First-principles data

[r²SCAN] ZnLiKH4 (P63): mean Bader charge (K) = 0.83 e, mean Bader charge (Li) = 0.88 e, mean Bader charge (Zn) = 0.66 e, mean Bader charge (H) = -0.59 e
[r²SCAN] RuCs2O2F4 (C2/m): electron mass (along b) = 3.1 m_e, electron mass (at 7° from the normal to the ab plane) = 22 m_e
[r²SCAN] Rh4MgY3 (R-3m): states at the Fermi level = 0.34 per eV per atom
[r²SCAN] NbLa5N6 (C2/m): formation energy = -1.5 eV/atom
[r²SCAN] V2ZrSrO8 (C2/m): electron mass (along b) = 0.77 m_e, electron mass (along a) = 1.2 m_e, electron mass (along c) = 4.8 m_e
[r²SCAN] CaZr4N5 (Immm): plasma frequency = 5.75 eV, rms Fermi velocity = 7.80 ×10⁵ m/s, resistivity times mean free path = 12.1 ×10⁻¹⁶ Ω m², lowest plasma frequency = 4.46 eV, highest plasma frequency = 6.62 eV, resistivity times mean free path along best axis = 9.80 ×10⁻¹⁶ Ω m²
[r2SCAN+U+rVV10] Mn2AgLiBr6 (R3): hole mass (in the ab plane) = 3.7 m_e, hole mass (along c) = 3.7 m_e
[r2SCAN+U+rVV10] Mo2Br8Cl (C2/m): distance to the next valence band of its spin = 0.26 eV
[r²SCAN] CdSr (Pm-3m): formation energy = -0.3 eV/atom
[r2SCAN+U] MgCr2O10P2 (Fddd): states at the Fermi level per eV per atom of its element (Cr 3d) = 0.29, states at the Fermi level per eV per atom of its element (P 3p) = 0.001, states at the Fermi level per eV per atom of its element (O 2p) = 0.071
[r²SCAN] La3Co7Zn2 (R-3m): calculated band gap = 0.0 eV
[r²SCAN] InNb4B2S (P-6m2): shear modulus = 112 GPa, Young's modulus = 274 GPa, Poisson ratio = 0.22, density = 7.29 g/cm³, hydrostatic bulk modulus = 165 GPa, universal anisotropy index = 0.09
[r2SCAN+rVV10] NpAuRbS3 (Cmcm): nearest neighbours (Au–S) = 2.41 Å, nearest neighbours (Np–S) = 2.72 Å, nearest neighbours (Rb–S) = 3.32 Å
[r²SCAN] Ga4Ir5Co (P4/mmm): absorption of a small sphere in water (400 to 700 nm) = 13 μm²/μm³, absorption of a small sphere in water (700 to 1350 nm) = 5.0 μm²/μm³
[r2SCAN+rVV10] HfSc2Cs3Te6 (C2/m): nearest neighbours (Hf–Te) = 2.92 Å, nearest neighbours (Sc–Te) = 2.96 Å, nearest neighbours (Cs–Te) = 3.72 Å
[r²SCAN] Sn2Ni2ZrHf (Pm): nearest neighbours (Ni–Sn) = 2.62 Å, nearest neighbours (Hf–Ni) = 2.63 Å, nearest neighbours (Zr–Ni) = 2.64 Å